Computed values

r²SCAN+U predicts that monoclinic GaUBr5 (space group C2/c, monoclinic) has an electrons per atom (filled shells, Ga 4s) of 1.9, a band centre from the valence band top (filled shells, Ga 4s) of -2.97 eV, an electrons per atom (filled shells, Ga 4p) of 0.8, an electrons per atom (filled shells, U 6d) of 2.2, an electrons per atom (filled shells, U 5f) of 2.8 and a band centre from the valence band top (filled shells, U 5f) of -0.83 eV.
r2SCAN gives LaCo2Ga9 (space group P6/mmm) a reflectance (450 nm) of 54 %, a reflectance (550 nm) of 62 %, a reflectance (633 nm) of 62 % and a reflectance (650 nm) of 62 %.
r2SCAN gives Hf2ZnGa (space group P4/mmm) a plasma frequency of 3.97 eV, a rms Fermi velocity of 4.07 ×10⁵ m/s, a resistivity times mean free path of 13.6 ×10⁻¹⁶ Ω m², a lowest plasma frequency of 3.04 eV, a highest plasma frequency of 4.36 eV and a resistivity times mean free path along best axis of 11.5 ×10⁻¹⁶ Ω m².
r2SCAN predicts that orthorhombic Hf5Ir2In4 (space group Pbam, orthorhombic) has a nearest neighbours (Hf–Ir) of 2.67 Å, a nearest neighbours (Ir–In) of 2.89 Å and a nearest neighbours (Hf–In) of 3.07 Å.